DFT results

Ba2SrTi3O9 [Pm], neutral Ti vacancy (site 1 of 2), 30-atom cell by PBEsol (remark: doubtful) -> total spin magnetic moment of the cell 4 μ_B
Ba2Zr6BCl17 [I4/m], S substituting for Cl (site 4 of 4), 1 in 17 by PBE (remark: doubtful) -> total spin magnetic moment of the cell 1 μ_B, largest local magnetic moment (spin contribution) 0.155 μ_B
Cu2Ag [No. 164] by r2SCAN -> density of states within about 0.2 eV of the Fermi energy 0.279 states/eV per atom, ⟨vF⟩ 11.72 10⁵ m/s
HfTiO4 (hafnium titanate) [No. 51] by PBE -> lattice parameter a 3.920 Å, b 3.904 Å, unit cell dimension c 10.14 Å, density 6.214 g cm⁻³, average nearest-neighbor distance ⟨dNN⟩ 1.996 Å, shortest interatomic contact 1.956 Å; vs experimental value: HfTiO4 (Pbcn): density 7.21 g/cm³